Simulation summary

When CuGa₆Pt (P6̄m2) is calculated with DFT (PBE) (remark: doubtful), the near-Fermi-level density of states (DOS, window half-width ≈ 0.2 eV) is 0.406 states/eV per atom. When a sheet of vanadium(V) oxide (+3% uniaxial strain along a shortest lattice vector) is calculated with DFT-LDA, the CBM depth below vacuum is 7.19 eV. When Eu₁₀Hg₃Ru (P6₃/mmc) is calculated with PBE+U, the a-axis length is 10.39 angstrom and the c-axis lattice parameter is 10.56 angstrom. We ran WC on FeMnNiPt (Cmmm) (at 4.5 GPa) and found that its net magnetic moment μ is 0.93 μB per atom.